Simulation summary

r²SCAN+rVV10 predicts that BiInO3 (space group Pna21) has a net moment of 0.00 μB per atom.
r²SCAN+rVV10 gives SnPtSr (space group Pnma, no. 62) a net moment of 0.00 μB per atom.
r2SCAN predicts that NbUC₂ (space group R3̄m, no. 166) has a net moment of 0.00 μB per atom.
r²SCAN+rVV10 gives HgGeTe (space group Pnma, no. 62) a net moment of 0.00 μB per atom.
r2SCAN gives In₂Ni₃Se₂ shandite (remark: the magnetic order is undecided) a net moment of 0.04 μB per atom.
r²SCAN+rVV10 predicts that stannite CdCu₂SiTe₄ has a net moment of 0.00 μB per atom.
r²SCAN+rVV10 predicts that LiCsCl₂ (space group P4/nmm, no. 129) has a net moment of 0.00 μB per atom.
r2SCAN gives SnNi₂CaAs (space group I4mm, no. 107) a net moment of 0.00 μB per atom.